Computed values

Q: What does GGA-PBEsol give for RhIr<sub>2</sub>NbO<sub>8</sub> (Imm2, no. 44)?
A: The mass density is 9.030 g/cm³, the avg. NN distance r<sub>NN</sub> is 1.966 Å, the lattice parameter a is 6.445 Å, the b is 6.564 Å, the unit-cell parameter c is 6.157 Å and the average nearest-neighbor distance at the 6-coordinate Rh site is 1.976 Å.